First-principles data

rVV10 predicts that a sheet of PbZnO₂ (P4mm) (1-layer-thick film) (remark: doubtful) has an ionisation energy of 4.50 eV. HSE06@PBE gives an ordered Ga₀.₅Al₀.₅As(100) slab (Pmn2₁) (t_film = 8.1 Å) an ionisation energy of 5.56 eV.